{"formula": "LuAg2Au2", "sg": "I4/m", "case": "random alloy", "xc": "DFT-r2SCAN", "E_form [eV per atom]": -0.45}
{"formula": "Ag₁.₀₈₃Cu₁.₉₁₇PSe₄", "sg": "Pmn2₁", "case": "substitutionally disordered alloy", "xc": "DFT-r2SCAN", "E_form [eV per atom]": -0.17}
{"formula": "Bi₂GeO₅", "sg": "Cmc2₁", "case": "Geᵢ defect", "xc": "DFT-HSE06", "remark": "further charges may be stable", "(+3/+4) transition level above the valence band [eV]": 2.41, "(+3/+4) transition level below the conduction band [eV]": 1.38, "(0/+3) transition level above the valence band [eV]": 2.68, "(0/+3) transition level below the conduction band [eV]": 1.11}
{"formula": "Ba₂CuGa₃Al₄", "sg": "P4̄m2", "case": "neutral V_Ga defect, 1b lattice site, (x, y, z) = (0.5, 0.5, 0), Ga-rich chemical potential limit", "xc": "DFT-r2SCAN", "defect formation energy [eV]": 1.37}